{"formula": "TiCo3Al2", "sg": "P4/mmm", "xc": "GGA-PBEsol", "remark": "without LO-TO splitting", "highest zone-center phonon frequency [cm-1]": 399}